When Y on Ge's site in α-quartz GeO2 [P3121] (charge +2, spin 3/2, about C1 symmetry, nucleus: Ge with 4 O at 1.74 to 1.79 Å, 1.79 Å from the atom with the most spin) is calculated with PBEsol on HSE06 geometries (remark: a lower, rearranged state exists; a state with opposed spins is lower; the ground state is unsure), the net spin on the atom (in its Voronoi cell) is -0.011 electrons.

We ran HSE06 hybrid DFT on a S_{O}-Ti_{Hf} pair in baddeleyite-type hafnium oxide (charge -2, spin 1, on the O site with 3 Hf at a mean 2.08 Å, about C1 symmetry, nucleus: Hf with 6 O at 2.05 to 2.32 Å and 1 S at 2.36 Å, 4.42 Å from the atom with the most spin) and found that its net spin on the atom (in its Voronoi cell) is 0.014 electrons and its net d spin on the atom (in its PAW sphere) is 0.012 electrons.

We ran r2SCAN on HSE06 geometries on F on O's site next to P on Si's site in Si2N2O [Cmc21] (charge -1, spin 1/2, about C1 symmetry, nucleus: F with 1 Si at 1.59 Å, part of the defect, 3.33 Å from the atom with the most spin) (remark: this charge is never the stable one) and found that its net spin on the atom (in its Voronoi cell) is 0.000 electrons.

When a Co_{Ti} center in antiferrodistortive strontium titanate (charge -2, spin 3/2, about Ci symmetry, nucleus: Co with 6 O at 2.05 Å, part of the defect and with the most spin) is calculated with HSE06 hybrid DFT (remark: some of the distortion may be the host's own), the net spin on the atom (in its Voronoi cell) is 2.724 electrons, the net s spin on the atom (in its PAW sphere) is 0.006 electrons, the net p spin on the atom (in its PAW sphere) is 0.010 electrons and the net d spin on the atom (in its PAW sphere) is 2.701 electrons.

We ran r2SCAN on HSE06 geometries on Au on C's site in C [Fd-3m] (charge -1, spin 1, about C3v symmetry, nucleus: C with 4 C at 1.48 to 1.57 Å, 2.55 Å from the atom with the most spin, mean of 3 alike) and found that its net spin on the atom (in its Voronoi cell) is 0.015 electrons.

When Bi on Si's site next to a vacancy of Si in diamond cubic Si [Fd-3m] (charge 0, spin 1/2, about Cs symmetry, nucleus: Si with 4 Si at 2.36 Å, 3.83 Å from the atom with the most spin, mean of 2 alike) is calculated with HSE06 hybrid DFT (remark: the ground state is unsure; may be spin-contaminated), the net spin on the atom (in its Voronoi cell) is 0.034 electrons, the net s spin on the atom (in its PAW sphere) is 0.003 electrons, the net p spin on the atom (in its PAW sphere) is 0.013 electrons and the net d spin on the atom (in its PAW sphere) is 0.001 electrons.

When B on Ga's site next to Mn on Ga's site in wurtzite GaN [P63mc] (charge 0, spin 2, about C1 symmetry, nucleus: Mn with 4 N at 1.98 to 2.00 Å, part of the defect and with the most spin) is calculated with r2SCAN on HSE06 geometries, the net spin on the atom (in its Voronoi cell) is 3.754 electrons.

We ran DD-PBE0 on HSE06 geometries on B on C's site next to Sc on Si's site in 4H-SiC [P63mc] (4H polytype, charge -1, spin 1/2, on the hexagonal site of C and the quasi-cubic site of Si, about Cs symmetry, nucleus: Si with 4 C at 1.88 to 1.89 Å, 3.28 Å from the atom with the most spin) and found that its net spin on the atom (in its Voronoi cell) is 0.002 electrons.